DFT results

Compound; Space group; System; Theory; Remark; Result
Ta; Im-3m; Sb migration by the vacancy mechanism, on Ta's site, paired with a vacancy of Ta; RPBE on r2SCAN geometries; not checked against measurements; "migration barrier (in all three dimensions) 0.96 eV; top of the highest hop in which the guest moves (above the lowest guest-vacancy pair) 0.48 eV; solute-vacancy binding energy (positive if they attract) 0.48 eV"
MoN; Pnma; Rh migration by the interstitial mechanism, axes b < c < a; PBEsol on r2SCAN geometries; "not checked against measurements; the perfect host can distort, which makes this less sure"; "migration barrier (along [010]) 2.16 eV; migration barrier (in all three dimensions) 2.52 eV; solution energy at the highest saddle (against bulk Rh) 9.35 eV"
NiSi2; Fm-3m; Ag migration by the vacancy mechanism, starting from Ag on Ni's site and a vacancy of Ni, whose lowest pair has Ag moved to Si's site; PBEsol on r2SCAN geometries; "not checked against measurements; an upper bound; activation energies built on it missed their lab check"; "migration barrier (in all three dimensions) 3.40 eV; top of the highest hop in which the guest moves (above the lowest guest-vacancy pair) 3.17 eV"
RuSi; Pm-3m; Cd migration by the interstitial mechanism; optB86b-vdW on r2SCAN geometries; "not checked against measurements; sensitive to the numerical settings"; "migration barrier (in all three dimensions) 2.68 eV; solution energy at the highest saddle (against bulk Cd) 10.22 eV"
Ag; Fm-3m; Zn migration by the vacancy mechanism, path: the lowest for long-range travel, on Ag's site, paired with a vacancy of Ag; RPBE; -; migration barrier 0.43 eV
TaSi2 (tantalum disilicide); P6222; Os_i diffusion; RPBE on r2SCAN geometries; not checked against measurements; "migration barrier (along [001]) 2.08 eV; migration barrier (in all three dimensions) 2.18 eV; solution energy at the highest saddle (against bulk Os) 5.27 eV"
W2C; P-31m; Mg migration by the interstitial mechanism; optB86b-vdW on r2SCAN geometries; not checked against measurements; "migration barrier (within the (001) plane) 1.20 eV; migration barrier (in all three dimensions) 2.15 eV; solution energy at the highest saddle (against bulk Mg) 6.62 eV"
zinc-blende InP; F-43m; Sn migration by the interstitial mechanism, path: the lowest for long-range travel, charge 0; DFT (PBEsol); -; migration barrier 0.73 eV
TiSi (titanium monosilicide); Pnma; vacancy-mediated Ir diffusion, substituting for Ti, with an Ti vacancy partner, cell setting b < c < a; DFT (r2SCAN); "not checked against measurements; activation energies built on it missed their lab check"; "migration barrier (along [010]) 3.32 eV; upper bound on the migration barrier (in all three dimensions) 3.77 eV"
IrAl; Pm-3m; vacancy-mediated Sn diffusion, starting from Sn_Ir + V_Ir, lowest-energy pair with Sn moved to the Al site; RPBE on r2SCAN geometries; "not checked against measurements; a lower resting form in this method isn't counted; activation energies built on it missed their lab check"; "migration barrier (in all three dimensions) 3.65 eV; top of the highest hop in which the guest moves (above the lowest guest-vacancy pair) 3.65 eV"
diffusion of the pair of substitutional Ag and a vacancy on Ni sites along the Σ3 (111)[1-10] symmetric tilt grain boundary in CsCl-type NiAl; -; -; DFT (PBEsol); "not checked against measurements; a lower path may exist"; "migration barrier (along [1-10]) 2.83 eV; migration barrier (along [11-2]) 2.83 eV; migration barrier in the easiest direction minus the bulk's 0.24 eV; migration barrier in the easiest direction minus the bulk's, plus the segregation energy -0.63 eV"
rhombohedral lanthanum aluminium oxide; R-3c; Co_i diffusion, path: the lowest for long-range travel, charge 0; hybrid DFT (HSE06); not checked against measurements; migration barrier 1.41 eV
TiC (titanium(IV) carbide); Fm-3m; Ga_i diffusion; DFT (r2SCAN); not checked against measurements; "migration barrier (in all three dimensions) 2.87 eV; solution energy at the highest saddle (against bulk Ga) 9.15 eV; energy of the true interstitial above the lowest form, where it takes a host atom's site 0.84 eV; migration barrier as a true interstitial, never resting on a host atom's site 2.02 eV"
MoSi2 (moly disilicide); I4/mmm; Si interstitial; DFT (r2SCAN); "this method missed its lab check on diffusion in compounds; a lower path may exist"; migration barrier (along c) 2.71 eV
ZrC (zirconium(IV) carbide); Fm-3m; vacancy-mediated Pt diffusion, substituting for Zr, as a complex with a vacant Zr site; optB86b-vdW on r2SCAN geometries; "not checked against measurements; a lower path may be missing; activation energies built on it missed their lab check"; "migration barrier (in all three dimensions) 5.64 eV; top of the highest hop in which the guest moves (above the lowest guest-vacancy pair) 4.00 eV"
diffusion of the interstitial O in bulk θ-CuAl2; -; -; RPBE+D4; the same calculation in r2SCAN missed its lab check; migration barrier 1.31 eV